First-principles data

According to DFT (r2SCAN), Ni$_3$RuSi$_4$ (No. 6) has a Ni 3d partial density of states at the Fermi level per eV per Ni atom of 0.23, a Ru 4d partial density of states at the Fermi level per eV per Ru atom of 0.23 and a Si 3p partial density of states at the Fermi level per eV per Si atom of 0.12.
At the DFT (r2SCAN) level, Ba4Al3Ge5 (P-6m2) shows a Ba 5d partial density of states at the Fermi level per eV per Ba atom of 0.60, an Al 3p partial density of states at the Fermi level per eV per Al atom of 0.31, a Ge 4s partial density of states at the Fermi level per eV per Ge atom of 0.051 and a Ge 4p partial density of states at the Fermi level per eV per Ge atom of 0.22.
At the DFT (r2SCAN) level, NNi$_2$Y$_6$ (No. 14) shows an Y 4d partial density of states at the Fermi level per eV per Y atom of 1.11, a Ni 3d partial density of states at the Fermi level per eV per Ni atom of 0.42 and a N 2p partial density of states at the Fermi level per eV per N atom of 0.080.
According to DFT (r2SCAN), As$_2$CaCoNi (No. 119) has a Ca 3d partial density of states at the Fermi level per eV per Ca atom of 0.20, a Co 3d partial density of states at the Fermi level per eV per Co atom of 0.57, a Ni 3d partial density of states at the Fermi level per eV per Ni atom of 0.35, an As 4s partial density of states at the Fermi level per eV per As atom of 0.034 and an As 4p partial density of states at the Fermi level per eV per As atom of 0.26.
According to DFT (r2SCAN), InRh$_4$Zn$_2$Zr (No. 123) has a Zr 4d partial density of states at the Fermi level per eV per Zr atom of 0.20, a Rh 4d partial density of states at the Fermi level per eV per Rh atom of 0.23, a Zn 3d partial density of states at the Fermi level per eV per Zn atom of 0.005, an In 5s partial density of states at the Fermi level per eV per In atom of 0.006 and an In 5p partial density of states at the Fermi level per eV per In atom of 0.15.
At the DFT (r2SCAN) level, CuGa$_3$Yb (No. 12) shows an Yb 5d partial density of states at the Fermi level per eV per Yb atom of 0.37, an Yb 4f partial density of states at the Fermi level per eV per Yb atom of 1.04, a Cu 3d partial density of states at the Fermi level per eV per Cu atom of 0.087, a Ga 4s partial density of states at the Fermi level per eV per Ga atom of 0.044 and a Ga 4p partial density of states at the Fermi level per eV per Ga atom of 0.24.
According to DFT (r2SCAN), Ca2CoIr2 (Immm) has a Ca 3d partial density of states at the Fermi level per eV per Ca atom of 0.12, a Co 3d partial density of states at the Fermi level per eV per Co atom of 0.32 and an Ir 5d partial density of states at the Fermi level per eV per Ir atom of 0.52.
At the DFT (r2SCAN) level, CoU (No. 199) shows a U 6d partial density of states at the Fermi level per eV per U atom of 0.14, a U 5f partial density of states at the Fermi level per eV per U atom of 1.17 and a Co 3d partial density of states at the Fermi level per eV per Co atom of 0.30.